DFT (r2SCAN) run on glassy Te-Si-Ge-Sb (36 at.% Si, 6 at.% Ge and 6 at.% Sb, balance Te) (remark: a learned potential made the glass) finished: static dielectric constant = 15.5
DFT (r2SCAN) run on glassy Sb4TeSe5 (remark: a learned potential made the glass) finished: static dielectric constant = 33.9